Calculated properties

HSE06 hybrid DFT predicts that Hf2GaC (R3m) (at 4 GPa) (remark: doubtful: the average over energy may be far from the value at the Fermi level itself, and can even change the other way) has a density of electronic states g(E) within roughly 0.2 eV on either side of the Fermi level of 0.188 states/eV per atom.
optB86b-vdW predicts that YNi2Mg3 (P6/mmm) has a density of electronic states g(E) within roughly 0.2 eV on either side of the Fermi level of 0.617 states/eV per atom.
rev-vdW-DF2 gives Se (selenium) (C2/m) (remark: doubtful) a density of electronic states g(E) within roughly 0.2 eV on either side of the Fermi level of 0.162 states/eV per atom.
DFT-LDA predicts that Sn2PtTe6 (P-3m1) has a density of electronic states g(E) within roughly 0.2 eV on either side of the Fermi level of 0.422 states/eV per atom.
DFT (PBEsol) predicts that Sr2TiBiSe6 (R-3) has a density of electronic states g(E) within roughly 0.2 eV on either side of the Fermi level of 0.548 states/eV per atom.
r2SCAN meta-GGA gives PuAl2 (P6/mmm) (remark: not the ground state; doubtful: it relaxed to a cell whose proportions differ from the given one's by over 8%) a density of electronic states g(E) within roughly 0.2 eV on either side of the Fermi level of 0.778 states/eV per atom, a Fermi-surface average of vF of 3.064 10⁵ m/s, a spin polarisation in the vicinity of the Fermi level of 22.34 % and a largest on-site spin moment of 5.278 μB.
r2SCAN meta-GGA gives Ag2CuAl2 (I4/mmm) (fixed Ag2CuIn2 cell) a density of electronic states g(E) within roughly 0.2 eV on either side of the Fermi level of 0.339 states/eV per atom.
r2SCAN meta-GGA predicts that Ti2BiSb3 (Fmm2) ((001) biaxial strain, ε = -0.5%) has a density of electronic states g(E) within roughly 0.2 eV on either side of the Fermi level of 0.314 states/eV per atom, a strain energy of 0.702 meV atom⁻¹ and an average of the two in-plane principal stresses (tension taken as positive) of -0.899 GPa.